Simulation summary

tetragonal (P42/nmc) ZrO2 with Gd on 3.12% of the cation sites, Sc on 3.12% of the cation sites and compensating vacancies on 1.56% of the O sites, stress-free, one quasi-random Zr30GdScO63 cell by r²SCAN (remark: the same calculation in r2SCAN+rVV10 missed its lab check) -> energy relative to the polar o-phase (Pca2_1) 5.1 meV per formula unit